DFT results

Ca3Cu2Si4O14 [C2/c] was studied in DFT-r2SCAN, where its heat of formation equals -2.62 eV/atom.